DFT results

rock salt MgO, vacancy–Al complex (VMg–AlMg), charge +1, spin 1, about C2v symmetry, nucleus: O with 6 Mg at 2.08 to 2.14 Å, 2.95 Å from the atom with the most spin, mean of 4 alike by hybrid DFT (HSE06) → ¹⁷O principal hyperfine coupling constant (smallest in magnitude) 1.36 MHz, principal component of A(¹⁷O) with the second-largest magnitude 1.37 MHz, ¹⁷O principal hyperfine coupling constant (largest in magnitude) -5.73 MHz, core contribution to the ¹⁷O Fermi contact term 1.88 MHz
HfSiO4 (I41/amd), B–B complex (BSi–BSi), charge -1, spin 1/2, about C1 symmetry, nucleus: O with 1 B at 1.63 Å and 2 Hf at 2.31 to 2.32 Å, with the most spin by hybrid DFT (HSE06) (remark: this charge is never the stable one) → ¹⁷O principal hyperfine coupling constant (smallest in magnitude) 72.4 MHz, principal component of A(¹⁷O) with the second-largest magnitude 72.8 MHz, ¹⁷O principal hyperfine coupling constant (largest in magnitude) -309 MHz, core contribution to the ¹⁷O Fermi contact term 108 MHz